{"compound": "Mg5 Pb1 Se6", "space_group": "C2/m", "method": "r2SCAN+rVV10", "mean atomic volume [Å3/atom]": 21.9}
{"compound": "rhombohedral lithium metaniobate", "space_group": "R3c", "system": "at 6 GPa", "method": "r2SCAN meta-GGA", "orientation-averaged phonon thermal conductivity at 300 K [W/(m·K)]": 6.989, "κph(300 K) perpendicular to the c axis [W/(m·K)]": 6.406, "lattice thermal conductivity in the c direction at 300 K [W/(m·K)]": 8.156, "average lattice thermal conductivity of the isotopically pure crystal at 300 K [W/(m·K)]": 7.010, "observed": "LiNbO3 (R3c) at ambient pressure: thermal conductivity 0.042 W/(cm K) (300 K), thermal conductivity 4.5 W/(m K) (single crystal, in the basal plane, 300 K), thermal conductivity 4.4 W/(m K) (single crystal, along c, 300 K)"}
{"compound": "Ga1 Si1 Zn4", "space_group": "Pmmm", "system": "lattice fixed to that of Zn4GaAl", "method": "r2SCAN meta-GGA", "average nearest-neighbor distance [angstrom]": 2.656, "average distance from the Si site to its 12 nearest neighbors [angstrom]": 2.775}
{"compound": "Ca4O4BrCl3", "space_group": "Cm", "method": "HSE06+D3(BJ)", "remark": "doubtful", "mh* (harmonic average over directions) [m0]": 2.215}
{"compound": "Cu1 Mg2 Pt3", "space_group": "P-3m1", "method": "MACE-MPA-0 (machine-learned potential)", "G_VRH [GPa]": 46.58, "E_Hill [GPa]": 125.8, "elastic stiffness coefficient c11 [GPa]": 211.6, "elastic stiffness coefficient c12 [GPa]": 98.19, "elastic stiffness coefficient c13 [GPa]": 100.5, "elastic stiffness coefficient c33 [GPa]": 247.5}
{"compound": "Cu3 Rh1", "space_group": "Cmmm", "method": "TM", "heat of formation [eV atom⁻¹]": 0.04}
{"compound": "Zn6GeO8", "space_group": "Fm-3m", "method": "r2SCAN meta-GGA", "mh* (harmonic average over directions) [m0]": 0.856, "highest zone-center phonon frequency of the computed cell [cm⁻¹]": 610.1}
{"compound": "Cu1 Ge2 Ni2 Pd1", "space_group": "P4mm", "method": "HSE06 hybrid DFT", "D(E) averaged from about 0.2 eV below to about 0.2 eV above EF [states/eV per atom]": 0.364}